First-principles data

hexagonal strontium nickel germanide SrNi<sub>2</sub>Ge (space group P6<sub>3</sub>/mmc), r2SCAN structure | r²SCAN + spin-orbit coupling + Boltzmann transport with a constant mean free path (remark: not checked against measurements) | transverse orbital magnetoresistance Δρ/ρ at Bλ = 100 T nm (averaged over three axes) 2.4 % | transverse orbital magnetoresistance Δρ/ρ at Bλ = 1000 T nm (averaged over three axes) 45 % | longitudinal Lorentz-force magnetoresistance Δρ/ρ<sub>0</sub> (three-axis mean, B × mean free path = 100 T nm) 0.47 % | longitudinal Lorentz-force magnetoresistance Δρ/ρ<sub>0</sub> (three-axis mean, B × mean free path = 1000 T nm) 4.0 %
orthorhombic Y-Pd-Al compound YPdAl (space group Pnma), r2SCAN structure, axes b < a < c | HSE06 + Boltzmann transport with a constant mean free path (remark: not checked against measurements) | transverse orbital magnetoresistance Δρ/ρ at Bλ = 100 T nm (averaged over three axes) 2.1 % | transverse orbital magnetoresistance Δρ/ρ at Bλ = 1000 T nm (averaged over three axes) 42 % | longitudinal Lorentz-force magnetoresistance Δρ/ρ<sub>0</sub> (three-axis mean, B × mean free path = 100 T nm) 0.77 % | longitudinal Lorentz-force magnetoresistance Δρ/ρ<sub>0</sub> (three-axis mean, B × mean free path = 1000 T nm) 12 %
hexagonal Zr-Cd-Pb compound Zr<sub>5</sub>CdPb<sub>3</sub> (space group P6<sub>3</sub>/mcm), r2SCAN structure | r²SCAN + Boltzmann transport with a constant mean free path (remark: not checked against measurements) | transverse orbital magnetoresistance Δρ/ρ at Bλ = 100 T nm (averaged over three axes) 3.2 % | transverse orbital magnetoresistance Δρ/ρ at Bλ = 1000 T nm (averaged over three axes) 78 % | longitudinal Lorentz-force magnetoresistance Δρ/ρ<sub>0</sub> (three-axis mean, B × mean free path = 100 T nm) 1.9 % | longitudinal Lorentz-force magnetoresistance Δρ/ρ<sub>0</sub> (three-axis mean, B × mean free path = 1000 T nm) 29 %
CaBe2Ge2-type YIr<sub>2</sub>Si<sub>2</sub>, r2SCAN structure | HSE06 + Boltzmann transport with a constant mean free path (remark: not checked against measurements) | transverse orbital magnetoresistance Δρ/ρ at Bλ = 100 T nm (averaged over three axes) 2.0 % | transverse orbital magnetoresistance Δρ/ρ at Bλ = 1000 T nm (averaged over three axes) 57 % | longitudinal Lorentz-force magnetoresistance Δρ/ρ<sub>0</sub> (three-axis mean, B × mean free path = 100 T nm) 0.65 % | longitudinal Lorentz-force magnetoresistance Δρ/ρ<sub>0</sub> (three-axis mean, B × mean free path = 1000 T nm) 10 %
orthorhombic hafnium cobalt phosphide HfCoP (space group Pnma), r2SCAN structure, axes b < a < c | LAK + Boltzmann transport with a constant mean free path (remark: not checked against measurements; its Fermi surface is small, so slight doping could change this greatly) | transverse orbital magnetoresistance Δρ/ρ at Bλ = 100 T nm (averaged over three axes) 4.7 % | transverse orbital magnetoresistance Δρ/ρ at Bλ = 1000 T nm (averaged over three axes) 160 % | longitudinal Lorentz-force magnetoresistance Δρ/ρ<sub>0</sub> (three-axis mean, B × mean free path = 100 T nm) 1.0 % | longitudinal Lorentz-force magnetoresistance Δρ/ρ<sub>0</sub> (three-axis mean, B × mean free path = 1000 T nm) 18 %
NiAs-type PtPb, r2SCAN structure | r²SCAN + Boltzmann transport with a constant mean free path (remark: not checked against measurements) | transverse orbital magnetoresistance Δρ/ρ at Bλ = 100 T nm (averaged over three axes) 0.82 % | transverse orbital magnetoresistance Δρ/ρ at Bλ = 1000 T nm (averaged over three axes) 27 % | longitudinal Lorentz-force magnetoresistance Δρ/ρ<sub>0</sub> (three-axis mean, B × mean free path = 100 T nm) 0.46 % | longitudinal Lorentz-force magnetoresistance Δρ/ρ<sub>0</sub> (three-axis mean, B × mean free path = 1000 T nm) 14 %
cubic La-Pd-Zn compound La<sub>6</sub>Pd<sub>13</sub>Zn<sub>4</sub> (space group Im-3m), r2SCAN structure | r²SCAN + spin-orbit coupling + Boltzmann transport with a constant mean free path (remark: not checked against measurements) | transverse orbital magnetoresistance Δρ/ρ at Bλ = 100 T nm (averaged over three axes) 1.9 % | transverse orbital magnetoresistance Δρ/ρ at Bλ = 1000 T nm (averaged over three axes) 55 % | longitudinal Lorentz-force magnetoresistance Δρ/ρ<sub>0</sub> (three-axis mean, B × mean free path = 100 T nm) 2.0 % | longitudinal Lorentz-force magnetoresistance Δρ/ρ<sub>0</sub> (three-axis mean, B × mean free path = 1000 T nm) 38 %
tetragonal barium magnesium germanide BaMgGe (space group P4/nmm), r2SCAN structure | LAK + Boltzmann transport with a constant mean free path (remark: not checked against measurements; its Fermi surface is small, so slight doping could change this greatly) | transverse orbital magnetoresistance Δρ/ρ at Bλ = 100 T nm (averaged over three axes) 3.1 % | transverse orbital magnetoresistance Δρ/ρ at Bλ = 1000 T nm (averaged over three axes) 96 % | longitudinal Lorentz-force magnetoresistance Δρ/ρ<sub>0</sub> (three-axis mean, B × mean free path = 100 T nm) 0.86 % | longitudinal Lorentz-force magnetoresistance Δρ/ρ<sub>0</sub> (three-axis mean, B × mean free path = 1000 T nm) 6.6 %
trigonal zirconium copper phosphide ZrCu<sub>2</sub>P<sub>2</sub> (space group P-3m1), r2SCAN structure | r²SCAN + spin-orbit coupling + Boltzmann transport with a constant mean free path (remark: not checked against measurements) | transverse orbital magnetoresistance Δρ/ρ at Bλ = 100 T nm (averaged over three axes) 2.5 % | transverse orbital magnetoresistance Δρ/ρ at Bλ = 1000 T nm (averaged over three axes) 87 % | longitudinal Lorentz-force magnetoresistance Δρ/ρ<sub>0</sub> (three-axis mean, B × mean free path = 100 T nm) 1.1 % | longitudinal Lorentz-force magnetoresistance Δρ/ρ<sub>0</sub> (three-axis mean, B × mean free path = 1000 T nm) 31 %
LaRhGe3 (space group I4mm), r2SCAN structure | LAK + Boltzmann transport with a constant mean free path (remark: not checked against measurements) | transverse orbital magnetoresistance Δρ/ρ at Bλ = 100 T nm (averaged over three axes) 1.1 % | transverse orbital magnetoresistance Δρ/ρ at Bλ = 1000 T nm (averaged over three axes) 33 % | longitudinal Lorentz-force magnetoresistance Δρ/ρ<sub>0</sub> (three-axis mean, B × mean free path = 100 T nm) 0.56 % | longitudinal Lorentz-force magnetoresistance Δρ/ρ<sub>0</sub> (three-axis mean, B × mean free path = 1000 T nm) 12 %
L12 MgAg<sub>3</sub> (space group Pm-3m), r2SCAN structure | r²SCAN + spin-orbit coupling + Boltzmann transport with a constant mean free path (remark: not checked against measurements) | transverse orbital magnetoresistance Δρ/ρ at Bλ = 100 T nm (averaged over three axes) 2.5 % | transverse orbital magnetoresistance Δρ/ρ at Bλ = 1000 T nm (averaged over three axes) 40 % | longitudinal Lorentz-force magnetoresistance Δρ/ρ<sub>0</sub> (three-axis mean, B × mean free path = 100 T nm) 1.1 % | longitudinal Lorentz-force magnetoresistance Δρ/ρ<sub>0</sub> (three-axis mean, B × mean free path = 1000 T nm) 14 %
C15b MgCu<sub>4</sub>Sn, r2SCAN structure | PBEsol + Boltzmann transport with a constant mean free path (remark: not checked against measurements) | transverse orbital magnetoresistance Δρ/ρ at Bλ = 100 T nm (averaged over three axes) 1.3 % | transverse orbital magnetoresistance Δρ/ρ at Bλ = 1000 T nm (averaged over three axes) 60 % | longitudinal Lorentz-force magnetoresistance Δρ/ρ<sub>0</sub> (three-axis mean, B × mean free path = 100 T nm) 0.43 % | longitudinal Lorentz-force magnetoresistance Δρ/ρ<sub>0</sub> (three-axis mean, B × mean free path = 1000 T nm) 12 %
hexagonal yttrium nickel phosphide YNiP (space group P6<sub>3</sub>/mmc), r2SCAN structure | r²SCAN + Boltzmann transport with a constant mean free path (remark: not checked against measurements) | transverse orbital magnetoresistance Δρ/ρ at Bλ = 100 T nm (averaged over three axes) 0.34 % | transverse orbital magnetoresistance Δρ/ρ at Bλ = 1000 T nm (averaged over three axes) 13 % | longitudinal Lorentz-force magnetoresistance Δρ/ρ<sub>0</sub> (three-axis mean, B × mean free path = 100 T nm) 0.11 % | longitudinal Lorentz-force magnetoresistance Δρ/ρ<sub>0</sub> (three-axis mean, B × mean free path = 1000 T nm) 4.0 %
orthorhombic Ni-Sn compound Ni<sub>3</sub>Sn (space group Pmmn), r2SCAN structure, axes a < c < b | r²SCAN + Boltzmann transport with a constant mean free path (remark: not checked against measurements) | transverse orbital magnetoresistance Δρ/ρ at Bλ = 100 T nm (averaged over three axes) 1.2 % | transverse orbital magnetoresistance Δρ/ρ at Bλ = 1000 T nm (averaged over three axes) 29 % | longitudinal Lorentz-force magnetoresistance Δρ/ρ<sub>0</sub> (three-axis mean, B × mean free path = 100 T nm) 0.89 % | longitudinal Lorentz-force magnetoresistance Δρ/ρ<sub>0</sub> (three-axis mean, B × mean free path = 1000 T nm) 18 %
hexagonal Ca-Pt compound CaPt<sub>5</sub> (space group P6/mmm), r2SCAN structure | r²SCAN + spin-orbit coupling + Boltzmann transport with a constant mean free path (remark: not checked against measurements) | transverse orbital magnetoresistance Δρ/ρ at Bλ = 100 T nm (averaged over three axes) 1.6 % | transverse orbital magnetoresistance Δρ/ρ at Bλ = 1000 T nm (averaged over three axes) 45 % | longitudinal Lorentz-force magnetoresistance Δρ/ρ<sub>0</sub> (three-axis mean, B × mean free path = 100 T nm) 0.51 % | longitudinal Lorentz-force magnetoresistance Δρ/ρ<sub>0</sub> (three-axis mean, B × mean free path = 1000 T nm) 10 %
ZrCd (space group P4/nmm), r2SCAN structure | LAK + Boltzmann transport with a constant mean free path (remark: not checked against measurements) | transverse orbital magnetoresistance Δρ/ρ at Bλ = 100 T nm (averaged over three axes) 1.2 % | transverse orbital magnetoresistance Δρ/ρ at Bλ = 1000 T nm (averaged over three axes) 45 % | longitudinal Lorentz-force magnetoresistance Δρ/ρ<sub>0</sub> (three-axis mean, B × mean free path = 100 T nm) 0.69 % | longitudinal Lorentz-force magnetoresistance Δρ/ρ<sub>0</sub> (three-axis mean, B × mean free path = 1000 T nm) 17 %
α-WB (space group I41/amd), r2SCAN structure | LAK + Boltzmann transport with a constant mean free path (remark: not checked against measurements) | transverse orbital magnetoresistance Δρ/ρ at Bλ = 100 T nm (averaged over three axes) 1.1 % | transverse orbital magnetoresistance Δρ/ρ at Bλ = 1000 T nm (averaged over three axes) 36 % | longitudinal Lorentz-force magnetoresistance Δρ/ρ<sub>0</sub> (three-axis mean, B × mean free path = 100 T nm) 0.63 % | longitudinal Lorentz-force magnetoresistance Δρ/ρ<sub>0</sub> (three-axis mean, B × mean free path = 1000 T nm) 20 %
orthorhombic Ca-Pt-Al compound CaPtAl (space group Pnma), r2SCAN structure, axes b < a < c | HSE06 + Boltzmann transport with a constant mean free path (remark: not checked against measurements) | transverse orbital magnetoresistance Δρ/ρ at Bλ = 100 T nm (averaged over three axes) 3.2 % | transverse orbital magnetoresistance Δρ/ρ at Bλ = 1000 T nm (averaged over three axes) 74 % | longitudinal Lorentz-force magnetoresistance Δρ/ρ<sub>0</sub> (three-axis mean, B × mean free path = 100 T nm) 1.7 % | longitudinal Lorentz-force magnetoresistance Δρ/ρ<sub>0</sub> (three-axis mean, B × mean free path = 1000 T nm) 31 %
orthorhombic yttrium ruthenium germanide Y<sub>2</sub>Ru<sub>3</sub>Ge<sub>5</sub> (space group Ibam), r2SCAN structure, axes c < a < b | LAK + Boltzmann transport with a constant mean free path (remark: not checked against measurements) | transverse orbital magnetoresistance Δρ/ρ at Bλ = 100 T nm (averaged over three axes) 7.7 % | transverse orbital magnetoresistance Δρ/ρ at Bλ = 1000 T nm (averaged over three axes) 160 % | longitudinal Lorentz-force magnetoresistance Δρ/ρ<sub>0</sub> (three-axis mean, B × mean free path = 100 T nm) 3.3 % | longitudinal Lorentz-force magnetoresistance Δρ/ρ<sub>0</sub> (three-axis mean, B × mean free path = 1000 T nm) 30 %
rhombohedral yttrium molybdenum selenide YMo<sub>6</sub>Se<sub>8</sub> (space group R-3), r2SCAN structure | r²SCAN + Boltzmann transport with a constant mean free path (remark: not checked against measurements) | transverse orbital magnetoresistance Δρ/ρ at Bλ = 100 T nm (averaged over three axes) 1.6 % | transverse orbital magnetoresistance Δρ/ρ at Bλ = 1000 T nm (averaged over three axes) 42 % | longitudinal Lorentz-force magnetoresistance Δρ/ρ<sub>0</sub> (three-axis mean, B × mean free path = 100 T nm) 0.75 % | longitudinal Lorentz-force magnetoresistance Δρ/ρ<sub>0</sub> (three-axis mean, B × mean free path = 1000 T nm) 27 %
rhombohedral ordered Na<sub>0.5</sub>Li<sub>2.5</sub>Sn<sub>2</sub> (space group R3m), r2SCAN structure | r²SCAN + Boltzmann transport with a constant mean free path (remark: not checked against measurements) | transverse orbital magnetoresistance Δρ/ρ at Bλ = 100 T nm (averaged over three axes) 2.4 % | transverse orbital magnetoresistance Δρ/ρ at Bλ = 1000 T nm (averaged over three axes) 56 % | longitudinal Lorentz-force magnetoresistance Δρ/ρ<sub>0</sub> (three-axis mean, B × mean free path = 100 T nm) 1.3 % | longitudinal Lorentz-force magnetoresistance Δρ/ρ<sub>0</sub> (three-axis mean, B × mean free path = 1000 T nm) 23 %
hexagonal nickel hafnium antimonide Ni<sub>2</sub>HfSb (space group P6<sub>3</sub>/mmc), r2SCAN structure | PBEsol + Boltzmann transport with a constant mean free path (remark: not checked against measurements) | transverse orbital magnetoresistance Δρ/ρ at Bλ = 100 T nm (averaged over three axes) 1.5 % | transverse orbital magnetoresistance Δρ/ρ at Bλ = 1000 T nm (averaged over three axes) 34 % | longitudinal Lorentz-force magnetoresistance Δρ/ρ<sub>0</sub> (three-axis mean, B × mean free path = 100 T nm) 0.42 % | longitudinal Lorentz-force magnetoresistance Δρ/ρ<sub>0</sub> (three-axis mean, B × mean free path = 1000 T nm) 10 %
tetragonal lutetium nickel phosphide LuNi<sub>4</sub>P<sub>2</sub> (space group P4<sub>2</sub>/mnm), r2SCAN structure | HSE06 + Boltzmann transport with a constant mean free path (remark: not checked against measurements) | transverse orbital magnetoresistance Δρ/ρ at Bλ = 100 T nm (averaged over three axes) 2.7 % | transverse orbital magnetoresistance Δρ/ρ at Bλ = 1000 T nm (averaged over three axes) 53 % | longitudinal Lorentz-force magnetoresistance Δρ/ρ<sub>0</sub> (three-axis mean, B × mean free path = 100 T nm) 1.2 % | longitudinal Lorentz-force magnetoresistance Δρ/ρ<sub>0</sub> (three-axis mean, B × mean free path = 1000 T nm) 18 %
HfSn2 (space group P6222), r2SCAN structure | r²SCAN + Boltzmann transport with a constant mean free path (remark: not checked against measurements) | transverse orbital magnetoresistance Δρ/ρ at Bλ = 100 T nm (averaged over three axes) 1.1 % | transverse orbital magnetoresistance Δρ/ρ at Bλ = 1000 T nm (averaged over three axes) 43 % | longitudinal Lorentz-force magnetoresistance Δρ/ρ<sub>0</sub> (three-axis mean, B × mean free path = 100 T nm) 0.73 % | longitudinal Lorentz-force magnetoresistance Δρ/ρ<sub>0</sub> (three-axis mean, B × mean free path = 1000 T nm) 20 %
Zr5Pd9P7 (space group Amm2), r2SCAN structure, axes a < c < b | LAK + Boltzmann transport with a constant mean free path (remark: not checked against measurements) | transverse orbital magnetoresistance Δρ/ρ at Bλ = 100 T nm (averaged over three axes) 3.0 % | transverse orbital magnetoresistance Δρ/ρ at Bλ = 1000 T nm (averaged over three axes) 66 % | longitudinal Lorentz-force magnetoresistance Δρ/ρ<sub>0</sub> (three-axis mean, B × mean free path = 100 T nm) 1.4 % | longitudinal Lorentz-force magnetoresistance Δρ/ρ<sub>0</sub> (three-axis mean, B × mean free path = 1000 T nm) 22 %
fluorite-type CoSi2 (space group Fm-3m), r2SCAN structure | r²SCAN + Boltzmann transport with a constant mean free path (remark: not checked against measurements) | transverse orbital magnetoresistance Δρ/ρ at Bλ = 100 T nm (averaged over three axes) 0.18 % | transverse orbital magnetoresistance Δρ/ρ at Bλ = 1000 T nm (averaged over three axes) 6.9 % | longitudinal Lorentz-force magnetoresistance Δρ/ρ<sub>0</sub> (three-axis mean, B × mean free path = 100 T nm) 0.14 % | longitudinal Lorentz-force magnetoresistance Δρ/ρ<sub>0</sub> (three-axis mean, B × mean free path = 1000 T nm) 5.4 %
orthorhombic V<sub>3</sub>GeC (space group Cmcm), r2SCAN structure, axes a < c < b | r²SCAN + spin-orbit coupling + Boltzmann transport with a constant mean free path (remark: not checked against measurements) | transverse orbital magnetoresistance Δρ/ρ at Bλ = 100 T nm (averaged over three axes) 2.5 % | transverse orbital magnetoresistance Δρ/ρ at Bλ = 1000 T nm (averaged over three axes) 53 % | longitudinal Lorentz-force magnetoresistance Δρ/ρ<sub>0</sub> (three-axis mean, B × mean free path = 100 T nm) 0.79 % | longitudinal Lorentz-force magnetoresistance Δρ/ρ<sub>0</sub> (three-axis mean, B × mean free path = 1000 T nm) 15 %
tetragonal Mg (space group I4/mmm), r2SCAN structure | LAK + Boltzmann transport with a constant mean free path (remark: not checked against measurements; in the main functional it relaxed into a higher symmetry; the lattice has imaginary phonons at 295 K in one or more functionals) | transverse orbital magnetoresistance Δρ/ρ at Bλ = 100 T nm (averaged over three axes) 0.91 % | transverse orbital magnetoresistance Δρ/ρ at Bλ = 1000 T nm (averaged over three axes) 28 % | longitudinal Lorentz-force magnetoresistance Δρ/ρ<sub>0</sub> (three-axis mean, B × mean free path = 100 T nm) 0.53 % | longitudinal Lorentz-force magnetoresistance Δρ/ρ<sub>0</sub> (three-axis mean, B × mean free path = 1000 T nm) 17 %
tetragonal lanthanum rhodium arsenide LaRhAs (space group I4<sub>1</sub>md), r2SCAN structure | r²SCAN + spin-orbit coupling + Boltzmann transport with a constant mean free path (remark: not checked against measurements) | transverse orbital magnetoresistance Δρ/ρ at Bλ = 100 T nm (averaged over three axes) 1.6 % | transverse orbital magnetoresistance Δρ/ρ at Bλ = 1000 T nm (averaged over three axes) 43 % | longitudinal Lorentz-force magnetoresistance Δρ/ρ<sub>0</sub> (three-axis mean, B × mean free path = 100 T nm) 0.41 % | longitudinal Lorentz-force magnetoresistance Δρ/ρ<sub>0</sub> (three-axis mean, B × mean free path = 1000 T nm) 10 %
hexagonal Sr-Pd compound SrPd<sub>5</sub> (space group P6/mmm), r2SCAN structure | HSE06 + Boltzmann transport with a constant mean free path (remark: not checked against measurements) | transverse orbital magnetoresistance Δρ/ρ at Bλ = 100 T nm (averaged over three axes) 2.3 % | transverse orbital magnetoresistance Δρ/ρ at Bλ = 1000 T nm (averaged over three axes) 44 % | longitudinal Lorentz-force magnetoresistance Δρ/ρ<sub>0</sub> (three-axis mean, B × mean free path = 100 T nm) 1.3 % | longitudinal Lorentz-force magnetoresistance Δρ/ρ<sub>0</sub> (three-axis mean, B × mean free path = 1000 T nm) 17 %
tetragonal Na-Hg compound Na<sub>3</sub>Hg<sub>2</sub> (space group P4<sub>2</sub>/mnm), r2SCAN structure | r²SCAN + spin-orbit coupling + Boltzmann transport with a constant mean free path (remark: not checked against measurements) | transverse orbital magnetoresistance Δρ/ρ at Bλ = 100 T nm (averaged over three axes) 4.4 % | transverse orbital magnetoresistance Δρ/ρ at Bλ = 1000 T nm (averaged over three axes) 84 % | longitudinal Lorentz-force magnetoresistance Δρ/ρ<sub>0</sub> (three-axis mean, B × mean free path = 100 T nm) 2.2 % | longitudinal Lorentz-force magnetoresistance Δρ/ρ<sub>0</sub> (three-axis mean, B × mean free path = 1000 T nm) 28 %
tetragonal calcium platinum germanide CaPt<sub>2</sub>Ge<sub>2</sub> (space group P4/nmm), r2SCAN structure | r²SCAN + Boltzmann transport with a constant mean free path (remark: not checked against measurements) | transverse orbital magnetoresistance Δρ/ρ at Bλ = 100 T nm (averaged over three axes) 3.0 % | transverse orbital magnetoresistance Δρ/ρ at Bλ = 1000 T nm (averaged over three axes) 84 % | longitudinal Lorentz-force magnetoresistance Δρ/ρ<sub>0</sub> (three-axis mean, B × mean free path = 100 T nm) 1.1 % | longitudinal Lorentz-force magnetoresistance Δρ/ρ<sub>0</sub> (three-axis mean, B × mean free path = 1000 T nm) 22 %